Relaxed structures from a DFT study of ZrCl3 adsorbed on Al-terminated D023-ZrAl3(110)

They can include metastable forms and reference structures, such as a clean host or a free molecule. Learned potentials proposed many of the starting structures, and made any amorphous part.

A slab (Al66Cl3Zr19), relaxed in rev-vdW-DF2 with the first 48 atoms held:
88
Lattice="12.1265 0 0 -0.2084 12.1247 0 0 0 25" pbc="T T F"
Al 6.063 0 6
Al 0.993 1.01 6
Al 8.05 2.021 6
Al 2.979 3.031 6
Al 10.036 4.042 6
Al 4.966 5.052 6
Al -0.104 6.062 6
Al 6.952 7.073 6
Al 1.882 8.083 6
Al 8.938 9.094 6
Al 3.869 10.104 6
Al 10.925 11.114 6
Al 3.529 0.505 7.417
Zr 10.662 1.439 7.417
Zr 5.437 2.602 7.417
Al 0.444 3.537 7.417
Al 7.502 4.546 7.417
Zr 2.508 5.481 7.417
Zr 9.41 6.644 7.417
Al 4.416 7.579 7.417
Al 11.474 8.588 7.417
Zr 6.481 9.523 7.417
Zr 1.256 10.685 7.417
Al 8.389 11.62 7.417
Al 6.063 0 8.834
Al 0.993 1.01 8.834
Al 8.05 2.021 8.834
Al 2.979 3.031 8.834
Al 10.036 4.042 8.834
Al 4.966 5.052 8.834
Al -0.104 6.062 8.834
Al 6.952 7.073 8.834
Al 1.882 8.083 8.834
Al 8.938 9.094 8.834
Al 3.869 10.104 8.834
Al 10.925 11.114 8.834
Zr 3.451 0.581 10.25
Al 10.584 1.516 10.25
Al 5.515 2.525 10.25
Zr 0.522 3.46 10.25
Zr 7.423 4.623 10.25
Al 2.43 5.558 10.25
Al 9.488 6.567 10.25
Zr 4.495 7.502 10.25
Zr 11.396 8.665 10.25
Al 6.403 9.599 10.25
Al 1.334 10.608 10.25
Zr 8.467 11.543 10.25
Al 6.058 0.003 11.568
Al 8.05 2.023 11.619
Al 10.049 4.047 11.609
Al -0.101 6.065 11.579
Al 1.885 8.079 11.59
Al 3.866 10.102 11.585
Al 1.008 1.018 11.715
Al 2.974 3.019 11.712
Al 4.978 5.062 11.703
Al 6.946 7.069 11.711
Al 8.959 9.098 11.718
Al 10.91 11.099 11.722
Zr 10.662 1.444 13.038
Zr 6.482 9.531 13.043
Zr 1.267 10.664 13.045
Zr 5.444 2.6 13.051
Zr 2.539 5.473 13.076
Zr 9.417 6.62 13.07
Al 7.482 4.552 13.15
Al 3.464 0.56 13.401
Al 0.523 3.465 13.399
Al 4.491 7.513 13.397
Al 11.408 8.643 13.433
Al 8.448 11.573 13.428
Al -0.07 6.056 14.227
Al 1.891 8.08 14.248
Al 3.872 10.099 14.237
Al 5.84 12.123 14.207
Al 10.081 4.013 14.262
Al 8.075 2.002 14.387
Al 1.001 1.007 14.526
Al 2.971 2.997 14.526
Al 6.948 7.111 14.541
Al 8.94 9.121 14.544
Al 10.921 11.111 14.536
Al 4.969 5.067 14.684
Zr 7.696 4.738 16.002
Cl 7.782 2.273 16.74
Cl 5.337 4.69 17.016
Cl 8.944 6.056 17.508

A slab (Al66Cl3Zr19), relaxed in rev-vdW-DF2 with the first 48 atoms held:
88
Lattice="12.1265 0 0 -0.2084 12.1247 0 0 0 25" pbc="T T F"
Al 6.063 0 6
Al 0.993 1.01 6
Al 8.05 2.021 6
Al 2.979 3.031 6
Al 10.036 4.042 6
Al 4.966 5.052 6
Al -0.104 6.062 6
Al 6.952 7.073 6
Al 1.882 8.083 6
Al 8.938 9.094 6
Al 3.869 10.104 6
Al 10.925 11.114 6
Al 3.529 0.505 7.417
Zr 10.662 1.439 7.417
Zr 5.437 2.602 7.417
Al 0.444 3.537 7.417
Al 7.502 4.546 7.417
Zr 2.508 5.481 7.417
Zr 9.41 6.644 7.417
Al 4.416 7.579 7.417
Al 11.474 8.588 7.417
Zr 6.481 9.523 7.417
Zr 1.256 10.685 7.417
Al 8.389 11.62 7.417
Al 6.063 0 8.834
Al 0.993 1.01 8.834
Al 8.05 2.021 8.834
Al 2.979 3.031 8.834
Al 10.036 4.042 8.834
Al 4.966 5.052 8.834
Al -0.104 6.062 8.834
Al 6.952 7.073 8.834
Al 1.882 8.083 8.834
Al 8.938 9.094 8.834
Al 3.869 10.104 8.834
Al 10.925 11.114 8.834
Zr 3.451 0.581 10.25
Al 10.584 1.516 10.25
Al 5.515 2.525 10.25
Zr 0.522 3.46 10.25
Zr 7.423 4.623 10.25
Al 2.43 5.558 10.25
Al 9.488 6.567 10.25
Zr 4.495 7.502 10.25
Zr 11.396 8.665 10.25
Al 6.403 9.599 10.25
Al 1.334 10.608 10.25
Zr 8.467 11.543 10.25
Al 6.065 0.002 11.585
Al 8.054 2.018 11.59
Al 10.033 4.038 11.579
Al 12.017 6.049 11.609
Al 1.88 8.083 11.619
Al 3.865 10.11 11.568
Al 1.005 1.016 11.712
Al 2.972 3.016 11.715
Al 4.981 5.067 11.722
Al 6.947 7.053 11.718
Al 8.942 9.1 11.711
Al 10.915 11.102 11.703
Zr 5.458 2.592 13.045
Zr 2.504 5.482 13.038
Zr 6.473 9.522 13.043
Zr 10.67 1.409 13.076
Zr 9.434 6.636 13.069
Al 11.468 8.607 13.149
Zr 1.258 10.678 13.051
Al 3.472 0.569 13.4
Al 0.517 3.46 13.398
Al 7.446 4.612 13.434
Al 4.465 7.52 13.428
Al 8.456 11.548 13.397
Al 8.053 2.012 14.248
Al 10.043 4.007 14.227
Al 3.87 10.119 14.207
Al 5.86 12.122 14.237
Al -0.075 6.019 14.263
Al 1.902 8.058 14.387
Al 1.027 1.02 14.526
Al 2.983 3.024 14.526
Al 4.969 5.057 14.536
Al 6.925 7.071 14.543
Al 8.9 9.097 14.54
Al 10.91 11.111 14.684
Zr 11.285 8.392 16
Cl 1.626 8.346 16.739
Cl 11.293 10.753 17.015
Cl 9.982 7.123 17.501

A slab (Al66Cl3Zr19), relaxed in rev-vdW-DF2 with the first 48 atoms held:
88
Lattice="12.1265 0 0 -0.2084 12.1247 0 0 0 25" pbc="T T F"
Al 6.063 0 6
Al 0.993 1.01 6
Al 8.05 2.021 6
Al 2.979 3.031 6
Al 10.036 4.042 6
Al 4.966 5.052 6
Al -0.104 6.062 6
Al 6.952 7.073 6
Al 1.882 8.083 6
Al 8.938 9.094 6
Al 3.869 10.104 6
Al 10.925 11.114 6
Al 3.529 0.505 7.417
Zr 10.662 1.439 7.417
Zr 5.437 2.602 7.417
Al 0.444 3.537 7.417
Al 7.502 4.546 7.417
Zr 2.508 5.481 7.417
Zr 9.41 6.644 7.417
Al 4.416 7.579 7.417
Al 11.474 8.588 7.417
Zr 6.481 9.523 7.417
Zr 1.256 10.685 7.417
Al 8.389 11.62 7.417
Al 6.063 0 8.834
Al 0.993 1.01 8.834
Al 8.05 2.021 8.834
Al 2.979 3.031 8.834
Al 10.036 4.042 8.834
Al 4.966 5.052 8.834
Al -0.104 6.062 8.834
Al 6.952 7.073 8.834
Al 1.882 8.083 8.834
Al 8.938 9.094 8.834
Al 3.869 10.104 8.834
Al 10.925 11.114 8.834
Zr 3.451 0.581 10.25
Al 10.584 1.516 10.25
Al 5.515 2.525 10.25
Zr 0.522 3.46 10.25
Zr 7.423 4.623 10.25
Al 2.43 5.558 10.25
Al 9.488 6.567 10.25
Zr 4.495 7.502 10.25
Zr 11.396 8.665 10.25
Al 6.403 9.599 10.25
Al 1.334 10.608 10.25
Zr 8.467 11.543 10.25
Al 6.058 0.005 11.577
Al 8.054 2.024 11.585
Al 10.032 4.037 11.581
Al 12.018 6.065 11.571
Al 1.893 8.082 11.589
Al 3.867 10.104 11.632
Al 1.003 1.023 11.695
Al 2.983 3.034 11.678
Al 4.983 5.076 11.717
Al 6.935 7.059 11.72
Al 8.931 9.088 11.686
Al 10.905 11.099 11.711
Zr 5.456 2.6 13.041
Zr 2.49 5.503 13.032
Zr 9.417 6.621 13.041
Zr 6.47 9.54 13.043
Zr 10.659 1.443 13.053
Zr 1.256 10.667 13.087
Al 3.473 0.577 13.335
Al 0.513 3.474 13.407
Al 7.433 4.615 13.42
Al 4.454 7.549 13.392
Al 11.402 8.635 13.386
Al 8.463 11.552 13.427
Al 6.079 0.023 14.235
Al 8.062 2.021 14.239
Al 10.035 4.028 14.236
Al 12.007 6.032 14.212
Al 1.879 8.013 14.338
Al 3.937 10.132 14.339
Al 3.003 3.063 14.448
Al 0.99 1.039 14.53
Al 4.966 5.086 14.538
Al 6.927 7.067 14.54
Al 8.917 9.064 14.464
Al 10.917 11.137 14.61
Zr 1.466 10.555 16.023
Cl 1.835 8.201 16.784
Cl 1.962 0.724 16.866
Cl 11.217 10.536 16.934

A slab (Al66Cl3Zr19), relaxed in rev-vdW-DF2 with the first 48 atoms held:
88
Lattice="12.1265 0 0 -0.2084 12.1247 0 0 0 25" pbc="T T F"
Al 6.063 0 6
Al 0.993 1.01 6
Al 8.05 2.021 6
Al 2.979 3.031 6
Al 10.036 4.042 6
Al 4.966 5.052 6
Al -0.104 6.062 6
Al 6.952 7.073 6
Al 1.882 8.083 6
Al 8.938 9.094 6
Al 3.869 10.104 6
Al 10.925 11.114 6
Al 3.529 0.505 7.417
Zr 10.662 1.439 7.417
Zr 5.437 2.602 7.417
Al 0.444 3.537 7.417
Al 7.502 4.546 7.417
Zr 2.508 5.481 7.417
Zr 9.41 6.644 7.417
Al 4.416 7.579 7.417
Al 11.474 8.588 7.417
Zr 6.481 9.523 7.417
Zr 1.256 10.685 7.417
Al 8.389 11.62 7.417
Al 6.063 0 8.834
Al 0.993 1.01 8.834
Al 8.05 2.021 8.834
Al 2.979 3.031 8.834
Al 10.036 4.042 8.834
Al 4.966 5.052 8.834
Al -0.104 6.062 8.834
Al 6.952 7.073 8.834
Al 1.882 8.083 8.834
Al 8.938 9.094 8.834
Al 3.869 10.104 8.834
Al 10.925 11.114 8.834
Zr 3.451 0.581 10.25
Al 10.584 1.516 10.25
Al 5.515 2.525 10.25
Zr 0.522 3.46 10.25
Zr 7.423 4.623 10.25
Al 2.43 5.558 10.25
Al 9.488 6.567 10.25
Zr 4.495 7.502 10.25
Zr 11.396 8.665 10.25
Al 6.403 9.599 10.25
Al 1.334 10.608 10.25
Zr 8.467 11.543 10.25
Al 6.065 0.003 11.579
Al 8.049 2.018 11.582
Al 10.048 4.032 11.559
Al -0.104 6.067 11.579
Al 1.878 8.088 11.608
Al 3.869 10.107 11.563
Al 1.004 1.014 11.707
Al 4.973 5.058 11.699
Al 6.951 7.072 11.69
Al 8.961 9.109 11.72
Al 10.915 11.096 11.725
Al 2.949 3.007 11.762
Zr 10.655 1.439 13.046
Zr 5.447 2.591 13.036
Zr 9.428 6.619 13.042
Zr 6.48 9.541 13.04
Zr 2.485 5.52 13.085
Zr 1.276 10.673 13.051
Al 0.504 3.466 13.347
Al 3.462 0.581 13.367
Al 7.423 4.611 13.418
Al 4.494 7.528 13.385
Al 11.448 8.615 13.427
Al 8.466 11.547 13.427
Al 6.067 0.016 14.232
Al 8.04 2.012 14.233
Al 9.996 4.007 14.197
Al 3.895 10.145 14.2
Al 11.95 6.009 14.288
Al 1.917 8.151 14.37
Al 1.003 1.019 14.534
Al 6.984 7.095 14.475
Al 8.967 9.093 14.547
Al 2.997 2.985 14.622
Al 4.966 5.001 14.581
Al 10.932 11.086 14.551
Zr 2.317 5.581 16.039
Cl 0.008 5.238 16.765
Cl 2.22 7.993 16.784
Cl 4.651 5.381 16.956

A slab (Al66Cl3Zr19), relaxed in rev-vdW-DF2 with the first 48 atoms held:
88
Lattice="12.1265 0 0 -0.2084 12.1247 0 0 0 25" pbc="T T F"
Al 6.063 0 6
Al 0.993 1.01 6
Al 8.05 2.021 6
Al 2.979 3.031 6
Al 10.036 4.042 6
Al 4.966 5.052 6
Al -0.104 6.062 6
Al 6.952 7.073 6
Al 1.882 8.083 6
Al 8.938 9.094 6
Al 3.869 10.104 6
Al 10.925 11.114 6
Al 3.529 0.505 7.417
Zr 10.662 1.439 7.417
Zr 5.437 2.602 7.417
Al 0.444 3.537 7.417
Al 7.502 4.546 7.417
Zr 2.508 5.481 7.417
Zr 9.41 6.644 7.417
Al 4.416 7.579 7.417
Al 11.474 8.588 7.417
Zr 6.481 9.523 7.417
Zr 1.256 10.685 7.417
Al 8.389 11.62 7.417
Al 6.063 0 8.834
Al 0.993 1.01 8.834
Al 8.05 2.021 8.834
Al 2.979 3.031 8.834
Al 10.036 4.042 8.834
Al 4.966 5.052 8.834
Al -0.104 6.062 8.834
Al 6.952 7.073 8.834
Al 1.882 8.083 8.834
Al 8.938 9.094 8.834
Al 3.869 10.104 8.834
Al 10.925 11.114 8.834
Zr 3.451 0.581 10.25
Al 10.584 1.516 10.25
Al 5.515 2.525 10.25
Zr 0.522 3.46 10.25
Zr 7.423 4.623 10.25
Al 2.43 5.558 10.25
Al 9.488 6.567 10.25
Zr 4.495 7.502 10.25
Zr 11.396 8.665 10.25
Al 6.403 9.599 10.25
Al 1.334 10.608 10.25
Zr 8.467 11.543 10.25
Al 8.049 2.018 11.563
Al 10.04 4.037 11.608
Al -0.104 6.058 11.578
Al 1.87 8.093 11.559
Al 3.869 10.107 11.582
Al 5.853 12.122 11.579
Al 1.003 1.028 11.725
Al 2.957 3.016 11.72
Al 4.967 5.053 11.69
Al 6.946 7.067 11.699
Al 10.914 11.11 11.707
Al 8.969 9.118 11.762
Zr 5.438 2.584 13.041
Zr 2.491 5.506 13.042
Zr 6.472 9.535 13.036
Zr 1.263 10.686 13.046
Zr 10.642 1.451 13.051
Zr 9.433 6.606 13.086
Al 11.414 8.659 13.348
Al 3.453 0.578 13.427
Al 0.471 3.509 13.426
Al 7.423 4.597 13.385
Al 4.495 7.514 13.417
Al 8.456 11.544 13.366
Al 8.023 1.98 14.2
Al 1.922 8.118 14.197
Al 3.878 10.113 14.233
Al 5.852 12.109 14.232
Al -0.031 6.115 14.286
Al 10.002 3.973 14.371
Al 2.951 3.032 14.547
Al 4.934 5.03 14.475
Al 10.915 11.107 14.534
Al 0.986 1.039 14.551
Al 6.952 7.125 14.582
Al 8.92 9.141 14.622
Zr 9.602 6.547 16.038
Cl 9.701 4.134 16.784
Cl 11.909 6.896 16.766
Cl 7.27 6.745 16.957

A slab (Al66Cl3Zr19), relaxed in rev-vdW-DF2 with the first 48 atoms held:
88
Lattice="12.1265 0 0 -0.2084 12.1247 0 0 0 25" pbc="T T F"
Al 6.063 0 6
Al 0.993 1.01 6
Al 8.05 2.021 6
Al 2.979 3.031 6
Al 10.036 4.042 6
Al 4.966 5.052 6
Al -0.104 6.062 6
Al 6.952 7.073 6
Al 1.882 8.083 6
Al 8.938 9.094 6
Al 3.869 10.104 6
Al 10.925 11.114 6
Al 3.529 0.505 7.417
Zr 10.662 1.439 7.417
Zr 5.437 2.602 7.417
Al 0.444 3.537 7.417
Al 7.502 4.546 7.417
Zr 2.508 5.481 7.417
Zr 9.41 6.644 7.417
Al 4.416 7.579 7.417
Al 11.474 8.588 7.417
Zr 6.481 9.523 7.417
Zr 1.256 10.685 7.417
Al 8.389 11.62 7.417
Al 6.063 0 8.834
Al 0.993 1.01 8.834
Al 8.05 2.021 8.834
Al 2.979 3.031 8.834
Al 10.036 4.042 8.834
Al 4.966 5.052 8.834
Al -0.104 6.062 8.834
Al 6.952 7.073 8.834
Al 1.882 8.083 8.834
Al 8.938 9.094 8.834
Al 3.869 10.104 8.834
Al 10.925 11.114 8.834
Zr 3.451 0.581 10.25
Al 10.584 1.516 10.25
Al 5.515 2.525 10.25
Zr 0.522 3.46 10.25
Zr 7.423 4.623 10.25
Al 2.43 5.558 10.25
Al 9.488 6.567 10.25
Zr 4.495 7.502 10.25
Zr 11.396 8.665 10.25
Al 6.403 9.599 10.25
Al 1.334 10.608 10.25
Zr 8.467 11.543 10.25
Al 6.066 0 11.582
Al 8.046 2.019 11.579
Al 10.032 4.041 11.563
Al 12.018 6.066 11.607
Al 1.878 8.083 11.578
Al 3.878 10.092 11.56
Al 0.995 1.012 11.69
Al 2.974 3.024 11.698
Al 6.948 7.062 11.708
Al 8.957 9.104 11.725
Al 10.91 11.092 11.72
Al 4.991 5.084 11.762
Zr 10.644 1.44 13.041
Zr 5.448 2.593 13.037
Zr 6.481 9.529 13.046
Zr 1.281 10.668 13.043
Zr 2.47 5.502 13.085
Zr 9.422 6.624 13.051
Al 4.487 7.52 13.347
Al 3.463 0.581 13.417
Al 0.496 3.459 13.387
Al 7.425 4.612 13.367
Al 11.445 8.616 13.428
Al 8.463 11.545 13.426
Al 6.072 0.009 14.233
Al 8.034 2.017 14.232
Al 9.996 4.014 14.201
Al 3.902 10.143 14.198
Al 1.934 8.155 14.284
Al 11.954 6.028 14.365
Al 0.973 0.978 14.476
Al 6.943 7.062 14.535
Al 10.925 11.086 14.547
Al 3.031 3.031 14.583
Al 5.012 5.035 14.619
Al 8.966 9.087 14.552
Zr 2.398 5.671 16.044
Cl -0.009 5.731 16.788
Cl 2.712 7.979 16.775
Cl 2.651 3.341 16.96
